First-principles data

When SrCaBi2F10 (C2) is calculated with r2SCAN, the average distance between Sr and its 8 nearest neighbours is 2.572 Å and the average distance between Ca and its 8 nearest neighbours is 2.495 Å.
When SrCa3O8 (P2) is calculated with HSE06, the average distance between Sr and its 8 nearest neighbours is 2.510 Å and the average distance between Ca and its 8 nearest neighbours is 2.420 Å.
We ran r2SCAN on BaSrB2S5 (P1) (remark: doubtful: the result may have an error that comes from the set-up or the analysis) and found that its average distance between Sr and its 8 nearest neighbours is 3.192 Å and its average distance between Ba and its 8 nearest neighbours is 3.186 Å.